First-principles data

Crystal & Symmetry & Case & Theory & Remark & Result \\
\hline
an adlayer of EtCp on Si-terminated CoSi2(111) & - & 1.49 nm² cell & r²SCAN+rVV10//rev-vdW-DF2 & not checked against measurements & mean energy of formation per adsorbate from CH4(g) and H2(g) at 0.7 per nm² 6.90 eV; mean energy of formation per adsorbate from CH4(g) and H2(g) at 1.3 per nm² 6.97 eV; mean energy of formation per adsorbate from CH4(g) and H2(g) at 2.0 per nm² 6.99 eV; mean energy of formation per adsorbate from CH4(g) and H2(g) at 2.7 per nm² 7.09 eV; mean energy of formation per adsorbate from CH4(g) and H2(g) at 4.0 per nm² 7.52 eV; mean energy of formation per adsorbate from CH4(g) and H2(g) at 4.7 per nm² 7.79 eV \\
amorphous-phase InGaZnO4 & - & O atom (bonded to 3 In and 1 Zn; 3.56 Å from the defect) (the higher in coupling of 2 such) at interstitial H (charge -1; as H on metal; nearest metals In at 1.7 Å, Ga at 1.9 Å, Ga at 2.9 Å, In at 3.4 Å and In at 3.5 Å) & LAK on r²SCAN geometries & such values missed their lab check; a learned potential made the glass; usually not the lowest form at this charge & ¹⁷O C_Q 2.94 MHz \\
bare (110) face of molybdenum & - & reaction MoOF4 → MoOF3* + F* at a full inhibitor layer of butanethiol (bound by BuSH → C4H9S* + ½ H2; 5.9 per nm²), surface cell area 1.54 nm², p = 10 Pa & transition-state theory on optB88-vdW//r²SCAN+rVV10 & not checked against measurements; from a constrained structure, not a true saddle; its electronic state is in doubt; the adsorbed precursor is ionized, so this holds only at about one per cell; the inhibitors move aside, over an unknown barrier; the product can fall back, so it assumes a further step that takes 1 s; the top may be a constrained point on the way into the layer; with estimated vibrations & log10 of the site-normalised net rate (s⁻¹) at 250 °C, parallel reactions not considered -6.6; log10 of the site-normalised net rate (s⁻¹) at 400 °C, parallel reactions not considered -5.3; log10 of the site-normalised net rate (s⁻¹) at 550 °C, parallel reactions not considered -6.4 \\
gaseous MeCN & - & name: acetonitrile & ωB97X-D3(BJ) & - & vibrational zero-point energy 1.245 eV; lowest vibrational frequency in the harmonic approximation 389 cm-1; highest ν_harm 3170 cm-1 \\
gas-phase dissociative ionization e⁻ + CF3OCF=CF2 → CF2CFO + CF3⁺ + 2 e⁻ & - & parent molecule: perfluoro(methyl vinyl ether) & CCSD(T)//ωB97X-D3(BJ) & - & thermochemical reaction threshold ΔE(0 K) 11.51 eV \\
single Ge-for-Ta substitution 3.7 Å deep in the N-terminated ε-TaN(10-11) slab & - & - & rev-vdW-DF2 & this method missed its lab check on pure metals; metastable, as a structure with a displaced host atom lies lower & E_f(Ge_Ta) with respect to solid Ge and Ta 5.48 eV \\
Al(C2H5)2Cl* → Al(C2H5)2* + Cl* on the Al-terminated RuAl(100) surface & - & - & RPBE//rev-vdW-DF2 & this method puts whole depositions too far uphill & ΔE_rxn (species adsorbed separately) 0.31 eV \\
O vacancy near the amorphous Al2O3/amorphous In3GaZn2O8 interface & - & 1.3 Å into the amorphous Al2O3 from interface 1, total charge +1, reaction: H in the O vacancy → the vacancy + H on a nearby anion & HSE06 + transition-state theory with a kT/h prefactor & one path at one site in one model; an end point may not be fully relaxed; not checked against measurements & base-10 logarithm of the reverse rate constant (s⁻¹) including zero-point energy at 125 °C 0.7; base-10 logarithm of the reverse rate constant (s⁻¹) including zero-point energy at 400 °C 5.9 \\
bare (0001) face of ruthenium & - & reaction HfCl4 → HfCl3* + Cl* at a full inhibitor layer of CF3COOH (bound by CF3COOH → C2O2F3* + ½ H2; 6.3 per nm²), less one molecule per cell,, 1.57 nm² supercell & optB88-vdW//r²SCAN+rVV10 & not checked against measurements; includes a rearrangement of the surface; the inhibitors move aside, over an unknown barrier & reaction energy before product desorption, relative to the separated reactants -0.95 eV \\
gaseous TeCl(SH) & - & name: chloro(sulfanyl)tellurium & ωB97X-D3(BJ) & - & harmonic frequency 1 of 6 (lowest to highest) 135 cm-1; harmonic frequency 2 of 6 (lowest to highest) 358 cm-1; harmonic frequency 3 of 6 (lowest to highest) 380 cm-1; harmonic frequency 4 of 6 (lowest to highest) 406 cm-1; harmonic frequency 5 of 6 (lowest to highest) 820 cm-1; harmonic frequency 6 of 6 (lowest to highest) 2738 cm-1 \\
aqueous Si–N cleavage in a silicon nitride cluster model (ring Si(OH)2NH(SiH2NH), site Si(OH)2-NH, etching species HF2⁻) & - & associative pathway, 3 additional explicit waters, etchant concentration 1 mol/L & ωB97M-V/SMD//B3LYP-D4 & this method missed its lab check & electronic energy of the entrance-channel complex relative to the separated-reactant asymptote -55.4 kJ/mol; electronic energy of the Si–F bond-forming first transition state with respect to the separated reactants -35.0 kJ/mol; E_el(adduct intermediate) − E_el(separated reactants) -137.1 kJ/mol; second-step (Si–N bond scission) transition-state electronic energy relative to the reactants at infinite separation -126.4 kJ/mol; electronic energy of the exit-channel complex relative to the separated-reactant asymptote -175.8 kJ/mol \\
V_O in amorphous In-Ga-Zn-O (In:Ga:Zn = 3:1:1 at. ratio) & - & 168-atom model no. 4 & r²SCAN + transition-state theory & a learned potential made the glass; not checked against measurements; the highest saddle's energy is only estimated & log10 D (cm²/s) at 100 °C, q = +2 -19.6; log10 D (cm²/s) at 200 °C, q = +2 -16.1; log10 D (cm²/s) at 300 °C, q = +2 -13.7; log10 D (cm²/s) at 400 °C, q = +2 -12.1 \\
a-MoO3 surface (4.1 OH nm⁻²) representing the native oxide of molybdenum & - & reaction Ru(EtCp)(NC4H4) → C11H12NRu* + H* (by C-H scission; Ru(EtCp)(NC4H4) = (ethylcyclopentadienyl)(pyrrolyl)ruthenium), 1.46 nm² supercell & rev-vdW-DF2//r²SCAN+rVV10 & not checked against measurements; one patch of a glass that a learned potential made & reaction energy before product desorption, relative to the separated reactants -0.59 eV \\
3C-silicon carbide & F-43m & iron-on-carbon substitution & r2SCAN & - & nearest-neighbor Fe-Si distance (charge state 0) 2.05 Å; iron displacement from the lattice site in the 0 charge state 1.20 Å \\
complexation equilibrium [Cu(H2O)6]²⁺ + C2H3O3⁻ ⇌ [Cu(C2H3O3)(H2O)4]⁺ + 2 H2O in water & - & ligand, in any protonation state: glycolate & PBE0-D3(BJ)/SMD//B3LYP-D4 with 12 explicit outer waters & the same calculation in ωB97M-V/SMD missed its lab check; the method's mean absolute error on like measurements is 2.2 log units & log₁₀ K_bind (25 °C) 8.3 \\
hydroxylated monoclinic HfO2(-111) surface (2.3 terminal OH/nm², 2.3 bridging OH/nm²) & - & N atom (bonded to N) of intact adsorbed N2O, surface coverage 0.76 nm⁻² & r²SCAN ΔSCF on r²SCAN+rVV10 geometries & not checked against measurements; less sure, as electrons probably drifted into a level that the hole pulls down & chemical shift ΔE_b of the nitrogen 1s binding energy relative to nitrogen bonded to nitrogen in N2O vapour -1.32 eV; final-state contribution ΔE_final to the N 1s BE shift from N bonded to a neighboring N in gaseous N2O -2.00 eV \\